Simulation summary

With r2SCAN+rVV10, we obtain for LiGaO2 [P-3m1] a modulus of elasticity in shear of 33 GPa and a Young's modulus of 92 GPa.
Calculations on orthorhombic In16PbSe7S16 [#35] with HSEsol yield a theoretical density of 4.31 g/cm³.
Calculations on trigonal dititanium carbide [#166] with DFT (r2SCAN) yield a theoretical density of 4.52 g/cm³, a decomposition energy (negative if stable) of 20 meV atom⁻¹, an E_coh per atom of 6.39 eV atom⁻¹ and a density of states at the Fermi level of 0.67 per eV per atom.
With hybrid DFT (HSE06), we obtain for tetragonal Sr4GeTe2 [#122] a calculated smallest direct band-gap energy E_g,dir of 1.59 eV and a calculated band-gap energy (incl. SOC) of 1.47 eV.
Calculations on cubic cobalt monoaluminide (CoAl) [#198] with DFT (r2SCAN) yield a volume per atom of 12.0 Å³ per atom.
Calculations on orthorhombic NaSiNS [#29] with derived from HSE06, and from the study of self-trapping (r2SCAN, with the carrier's self-interaction removed), with any spin-orbit correction yield a calculated band gap (including any spin-orbit correction) minus the self-trapped hole level depth of 3.55 eV.
With DFT (r2SCAN), we obtain for triclinic Al8Ga8Mg6GdLiO32 [#1] a calculated E_gap of 4.19 eV.
With r2SCAN+rVV10, we obtain for Li4TiSe4 [Pnma] a theoretical density of 3.32 g/cm³, a decomposition energy (negative if stable) of 29 meV atom⁻¹ and an E_coh per atom of 3.82 eV atom⁻¹.